Calculated properties

Eu on an InP(110) substrate / r²SCAN / specific interface energy γi: -3.00 J/m^2
Dy on an AlP(001) substrate / r²SCAN / specific interface energy γi: -1.52 J/m^2
ZrSi₂ on a GaSb(110) substrate / r²SCAN / specific interface energy γi: 0.68 J/m^2
Cr₃Ge on a Ge(110) substrate / r²SCAN / specific interface energy γi: 1.59 J/m^2
Y3Si5 on Si(110), with segregated Pt / r²SCAN / specific interface energy γi: 0.17 J/m^2
Sc₃Si₅ on a c-BN(110) substrate / r²SCAN / specific interface energy γi: 3.02 J/m^2
CuGa2 on AlN(000-1) / r²SCAN / specific interface energy γi: 1.38 J/m^2
Nb2AlC on c-BN(001) / r²SCAN / specific interface energy γi: 2.65 J/m^2